Simulation summary

Calculations on an isolated slab with 12 metal-atom layers built from bulk ferroelectric Pca21 HfO2 in the (011) orientation (uncapped clean surfaces, c-axis polar) with r2SCAN on r2SCAN+rVV10 geometries (remark: not checked against measurements) yield an energy of the crystal that it was cut from relative to the bulk monoclinic (P21/c) phase of 61.7 meV per cation.
Calculations on an isolated slab with 6 metal-atom layers built from bulk ferroelectric Pca21 ZrO2 in the (001) orientation (polar axis [001], 1 HF added to each side of the 27 Å² surface cell, positive and negative refer to the as-cut polarization) with HSE06 on r2SCAN+rVV10 geometries (remark: not checked against measurements) yield an energy of the crystal that it was cut from relative to the bulk monoclinic (P21/c) phase of 62.7 meV per cation.
Calculations on a free-standing (001) film of 6 cation layers cut from tetragonal (P42/nmc) Hf0.5Zr0.5O2 (indexed on a 3.6 × 3.6 × 5.2 Å cell, Hf and Zr in alternate planes, with 1 HCl taken up on each face per 26 Å² cell) with PBEsol on r2SCAN+rVV10 geometries (remark: not checked against measurements) yield an energy of the crystal that it was cut from relative to the bulk monoclinic (P21/c) phase of 106.7 meV per cation.